Relaxed structures from a DFT study of Ga on Zn's site next to Na on Zn's site in ZnO (P63mc)

They can include metastable forms, forms that only their symmetry keeps from distorting, and reference structures, such as a clean host or a free molecule. Many lattices were held, and may come from another functional. Learned potentials proposed many of the starting structures, and made any amorphous part.

A supercell with the defect (1 Ga, 1 Na, 36 O and 34 Zn atoms), relaxed in r2SCAN:
72
Lattice="1.6177 -8.4059 -5.2115 -1.6177 8.4059 -5.2115 9.7063 0 -5.2115" pbc="T T T"
O 8.089 -0.951 -13.658
Zn 9.706 -1.881 -13.036
Zn 8.074 0.925 -13.034
O 8.083 -4.481 -11.132
O 6.425 -1.852 -11.06
O 9.732 -1.828 -11.064
O 8.124 6.503 -11.06
O 4.831 0.936 -11.032
O 8.098 0.914 -11.037
O 6.468 3.753 -11.026
Zn 6.472 1.868 -10.452
Zn 6.496 -3.711 -10.417
Zn 9.7 -3.719 -10.44
Zn 8.075 -0.962 -10.447
Zn 1.617 -0.935 -10.427
Zn 4.832 -0.922 -10.407
Zn 3.246 1.887 -10.396
Zn 4.852 4.685 -10.431
Zn 8.104 4.653 -10.431
O 9.709 -3.727 -8.456
O 8.086 -0.958 -8.478
O 4.826 4.678 -8.458
O 8.113 4.668 -8.464
O 3.235 -3.746 -8.444
O 6.461 -3.734 -8.444
O 1.625 -0.933 -8.443
O 4.846 -0.937 -8.433
O 0.005 1.854 -8.441
O 3.222 1.883 -8.425
O 6.469 1.864 -8.449
O 1.618 4.667 -8.429
O 8.079 -6.533 -8.266
Zn 6.488 -7.48 -7.798
Zn 1.61 -4.677 -7.795
Zn 4.857 -4.656 -7.817
Zn 8.096 -4.668 -7.81
Zn 3.234 -1.876 -7.809
Zn 6.476 -1.862 -7.818
Zn 9.7 -1.865 -7.819
Zn 1.611 0.926 -7.837
Zn 4.854 0.937 -7.835
Zn 8.099 0.917 -7.834
Zn -0.016 3.727 -7.84
Zn 3.237 3.748 -7.823
Zn 6.473 3.75 -7.837
Zn 1.612 6.537 -7.81
Zn 4.846 6.542 -7.823
O 4.854 -4.671 -5.854
O 8.265 0.822 -5.921
O 4.618 0.887 -5.871
O 0.015 3.718 -5.861
O 3.291 -7.474 -5.843
O 1.623 -4.679 -5.823
O 3.222 -1.895 -5.835
O 6.462 -1.851 -5.839
O 1.656 0.981 -5.81
O 3.225 3.639 -5.795
O 1.622 6.515 -5.834
Zn 1.629 -6.562 -5.219
Zn 3.232 -3.754 -5.199
Zn 4.837 -0.953 -5.21
Zn 8.119 -0.951 -5.218
Zn 1.627 -0.947 -5.202
Zn -0.04 1.873 -5.209
Ga 3.207 1.852 -5.221
Na 6.493 1.863 -5.243
Zn 1.588 4.67 -5.199
O 0.019 1.878 -3.251
O 3.223 1.867 -3.339
O 1.623 -0.922 -3.233
O 4.834 -0.929 -3.236
Zn 1.593 0.929 -2.584

A supercell with the defect (1 Ga, 1 Na, 36 O and 34 Zn atoms), relaxed in HSE06:
72
Lattice="1.6177 -8.4059 -5.2115 -1.6177 8.4059 -5.2115 9.7063 0 -5.2115" pbc="T T T"
O 8.088 -0.95 -13.657
Zn 9.704 -1.88 -13.036
Zn 8.076 0.926 -13.031
O 8.083 -4.482 -11.129
O 6.427 -1.852 -11.06
O 9.732 -1.826 -11.062
O 8.122 6.506 -11.059
O 4.832 0.934 -11.031
O 8.101 0.917 -11.033
O 6.467 3.754 -11.024
Zn 6.473 1.869 -10.452
Zn 6.496 -3.712 -10.419
Zn 9.699 -3.717 -10.44
Zn 8.076 -0.959 -10.446
Zn 1.617 -0.935 -10.428
Zn 4.834 -0.925 -10.409
Zn 3.246 1.885 -10.401
Zn 4.85 4.685 -10.431
Zn 8.101 4.656 -10.431
O 9.709 -3.729 -8.454
O 8.085 -0.958 -8.475
O 4.825 4.676 -8.456
O 8.112 4.668 -8.462
O 3.236 -3.746 -8.445
O 6.461 -3.735 -8.444
O 1.624 -0.931 -8.442
O 4.845 -0.938 -8.433
O 0.007 1.854 -8.44
O 3.223 1.881 -8.429
O 6.467 1.863 -8.447
O 1.62 4.666 -8.429
O 8.081 -6.535 -8.261
Zn 6.49 -7.481 -7.799
Zn 1.61 -4.676 -7.796
Zn 4.857 -4.657 -7.82
Zn 8.095 -4.67 -7.81
Zn 3.233 -1.876 -7.811
Zn 6.475 -1.863 -7.819
Zn 9.699 -1.867 -7.819
Zn 1.614 0.927 -7.838
Zn 4.853 0.936 -7.835
Zn 8.099 0.918 -7.834
Zn -0.015 3.727 -7.841
Zn 3.237 3.743 -7.825
Zn 6.472 3.749 -7.835
Zn 1.612 6.535 -7.811
Zn 4.846 6.542 -7.825
O 4.853 -4.672 -5.856
O 8.264 0.824 -5.921
O 4.614 0.892 -5.868
O 0.012 3.72 -5.86
O 3.289 -7.474 -5.846
O 1.622 -4.678 -5.823
O 3.221 -1.893 -5.835
O 6.459 -1.85 -5.838
O 1.664 0.986 -5.806
O 3.225 3.63 -5.793
O 1.621 6.513 -5.833
Zn 1.629 -6.561 -5.221
Zn 3.233 -3.753 -5.202
Zn 4.835 -0.95 -5.211
Zn 1.627 -0.945 -5.204
Zn 8.118 -0.948 -5.221
Zn -0.034 1.877 -5.209
Ga 3.21 1.851 -5.221
Na 6.496 1.864 -5.239
Zn 1.589 4.667 -5.201
O 0.02 1.879 -3.251
O 3.224 1.866 -3.347
O 1.622 -0.925 -3.233
O 4.834 -0.93 -3.236
Zn 1.593 0.927 -2.589

A supercell with the defect (1 Ga, 1 Na, 36 O and 34 Zn atoms), relaxed in PBEsol:
72
Lattice="1.6177 -8.4059 -5.2115 -1.6177 8.4059 -5.2115 9.7063 0 -5.2115" pbc="T T T"
O 8.088 -0.949 -13.66
Zn 9.705 -1.881 -13.036
Zn 8.076 0.924 -13.028
O 8.085 -4.472 -11.133
O 6.426 -1.849 -11.063
O 9.732 -1.824 -11.065
O 8.126 6.501 -11.06
O 4.832 0.935 -11.029
O 8.098 0.916 -11.033
O 6.467 3.755 -11.023
Zn 6.496 -3.707 -10.417
Zn 9.701 -3.712 -10.439
Zn 8.075 -0.961 -10.446
Zn 1.618 -0.935 -10.428
Zn 4.833 -0.924 -10.407
Zn 3.247 1.888 -10.399
Zn 6.472 1.87 -10.448
Zn 4.85 4.687 -10.429
Zn 8.104 4.653 -10.429
O 9.707 -3.728 -8.456
O 8.085 -0.96 -8.478
O 4.824 4.677 -8.458
O 8.112 4.668 -8.463
O 3.233 -3.746 -8.445
O 6.462 -3.735 -8.445
O 1.624 -0.932 -8.444
O 4.846 -0.94 -8.434
O 0.003 1.854 -8.443
O 3.22 1.882 -8.428
O 6.468 1.863 -8.446
O 1.617 4.667 -8.431
O 8.08 -6.534 -8.254
Zn 6.488 -7.481 -7.794
Zn 1.61 -4.676 -7.793
Zn 4.855 -4.657 -7.819
Zn 8.094 -4.668 -7.806
Zn 3.233 -1.876 -7.81
Zn 6.476 -1.863 -7.816
Zn 9.7 -1.866 -7.818
Zn 1.61 0.926 -7.838
Zn 4.851 0.935 -7.838
Zn 8.101 0.915 -7.836
Zn -0.017 3.727 -7.841
Zn 3.235 3.746 -7.823
Zn 6.471 3.751 -7.836
Zn 1.611 6.536 -7.809
Zn 4.846 6.542 -7.825
O 4.853 -4.67 -5.856
O 8.279 0.816 -5.926
O 4.616 0.882 -5.875
O 0.014 3.719 -5.863
O 3.294 -7.475 -5.846
O 1.621 -4.679 -5.822
O 3.219 -1.896 -5.837
O 6.462 -1.848 -5.838
O 1.651 0.981 -5.813
O 3.226 3.64 -5.797
O 1.622 6.514 -5.835
Zn 1.636 -6.563 -5.22
Zn 3.232 -3.754 -5.2
Zn 4.834 -0.955 -5.209
Zn 8.123 -0.952 -5.219
Zn 1.627 -0.945 -5.202
Ga 3.206 1.85 -5.222
Zn -0.039 1.877 -5.208
Na 6.502 1.863 -5.241
Zn 1.588 4.669 -5.199
O 0.019 1.88 -3.251
O 3.224 1.865 -3.338
O 1.622 -0.924 -3.234
O 4.834 -0.929 -3.237
Zn 1.592 0.927 -2.586

A supercell with the defect (1 Ga, 1 Na, 36 O and 34 Zn atoms), relaxed in RPBE:
72
Lattice="1.6177 -8.4059 -5.2115 -1.6177 8.4059 -5.2115 9.7063 0 -5.2115" pbc="T T T"
O 8.087 -0.952 -13.659
Zn 9.705 -1.885 -13.038
Zn 8.069 0.926 -13.041
O 8.082 -4.499 -11.126
O 6.419 -1.856 -11.062
O 9.733 -1.828 -11.065
O 8.125 6.502 -11.059
O 4.831 0.938 -11.033
O 8.096 0.911 -11.043
O 6.467 3.752 -11.033
Zn 8.071 -0.968 -10.455
Zn 6.474 1.868 -10.453
Zn 6.494 -3.716 -10.417
Zn 9.696 -3.719 -10.441
Zn 1.617 -0.932 -10.425
Zn 4.831 -0.92 -10.404
Zn 3.25 1.892 -10.387
Zn 8.105 4.649 -10.435
Zn 4.853 4.688 -10.434
O 9.707 -3.724 -8.457
O 8.085 -0.957 -8.484
O 6.471 1.864 -8.451
O 4.828 4.676 -8.46
O 8.111 4.664 -8.466
O 3.232 -3.748 -8.442
O 6.458 -3.735 -8.443
O 1.624 -0.935 -8.441
O 4.846 -0.936 -8.429
O 0.003 1.853 -8.44
O 3.223 1.883 -8.415
O 1.618 4.669 -8.425
O 8.077 -6.533 -8.294
Zn 6.487 -7.476 -7.801
Zn 1.609 -4.677 -7.79
Zn 4.854 -4.661 -7.815
Zn 8.094 -4.67 -7.818
Zn 3.234 -1.878 -7.807
Zn 6.477 -1.862 -7.819
Zn 9.698 -1.861 -7.819
Zn 1.61 0.924 -7.834
Zn 4.86 0.939 -7.83
Zn 8.1 0.917 -7.838
Zn -0.018 3.728 -7.845
Zn 6.472 3.747 -7.836
Zn 3.237 3.751 -7.815
Zn 1.61 6.54 -7.806
Zn 4.844 6.541 -7.826
O 4.854 -4.669 -5.852
O 8.26 0.826 -5.921
O 4.637 0.896 -5.863
O 0.016 3.716 -5.866
O 3.294 -7.47 -5.837
O 1.622 -4.678 -5.817
O 3.224 -1.892 -5.833
O 6.464 -1.846 -5.84
O 1.656 0.98 -5.809
O 3.226 3.641 -5.791
O 1.621 6.515 -5.831
Na 6.502 1.858 -5.25
Zn 1.629 -6.561 -5.217
Zn 3.234 -3.751 -5.195
Zn 8.121 -0.95 -5.218
Zn 1.628 -0.944 -5.201
Zn 4.841 -0.949 -5.208
Zn -0.041 1.871 -5.212
Ga 3.212 1.85 -5.22
Zn 1.589 4.669 -5.198
O 0.019 1.88 -3.253
O 3.223 1.865 -3.335
O 1.621 -0.92 -3.231
O 4.833 -0.927 -3.235
Zn 1.593 0.932 -2.58
